[a dielectric-dependent hybrid with spin–orbit coupling] β-Al0.75Ga1.25O3/β-Al0.5Ga1.5O3 on β-Al0.75Ga1.25O3(−201) (remark: this method failed a lab check: barrier for holes): hole barrier from the first layer into the second = -0.089 eV
[HSE06 with spin–orbit coupling] ZnS₁₋ₓSeₓ (x = 0.5625)/GaP₁₋ₓSbₓ (x = 0.0625) heterostructure on a (110) GaP₀.₉₃₇₅Sb₀.₀₆₂₅ substrate: hole barrier from the first layer into the second = -0.837 eV, calculated first layer's gap = 2.705 eV, calculated second layer's gap = 1.971 eV
[HSE06 with spin–orbit coupling] In0.625Ga0.375As0.875Sb0.125/Al0.625Ga0.375As0.8125Sb0.1875 on InP(001): hole barrier from the first layer into the second = 0.275 eV, calculated first layer's gap = 0.347 eV
[a dielectric-dependent hybrid with spin–orbit coupling] junction between BiAl₀.₂₅Sc₀.₇₅O₃ and K₀.₅Na₀.₅NbO₃, strained to PrScO₃ (001): hole barrier from the first layer into the second = 0.486 eV, calculated first layer's gap = 3.201 eV, calculated second layer's gap = 2.875 eV